Calculated properties

rutile germanium oxide, Tc-on-Ge substitution (Tc_Ge), charge 0, spin 3/2, about D2h symmetry, nucleus: O with 3 Ge at 1.87 to 1.92 Å, 3.46 Å from the atom with the most spin, mean of 4 alike
functional: HSE06
net p spin on the atom (in its PAW sphere): 0.004 electrons

monoclinic hafnium dioxide in P21/c, C-La pair (C_O–La_Hf), charge +2, spin 1/2, on the O site with 3 Hf at a mean 2.08 Å, about C1 symmetry, nucleus: O with 1 C at 1.40 Å and 3 Hf at 2.22 to 2.39 Å, 1.4 Å from the atom with the most spin
functional: HSE06
net p spin on the atom (in its PAW sphere): 0.072 electrons

wurtzite gallium(III) nitride in P63mc, As-Li pair (As_N–Li_Ga), charge -1, spin 1/2, about C3v symmetry, nucleus: Li with 3 N at 1.96 Å, 1 As at 2.39 Å and 3 Ga at 2.64 Å, part of the defect, 2.39 Å from the atom with the most spin
functional: HSE06
net p spin on the atom (in its PAW sphere): 0.002 electrons

ordered Hf0.5Zr0.5O2 in Pc, N-Si pair (N_O–Si_Hf), polar orthorhombic phase, Hf and Zr in alternate (001) planes, charge 0, spin 1/2, on the O site with 2 Hf and 1 Zr at a mean 2.11 Å, about C1 symmetry, nucleus: O with 1 Si at 1.98 Å, 2 Zr at 2.15 to 2.31 Å and 1 Hf at 2.18 Å, 2.64 Å from the atom with the most spin
functional: HSE06
remark: this charge is never the stable one
net p spin on the atom (in its PAW sphere): 0.018 electrons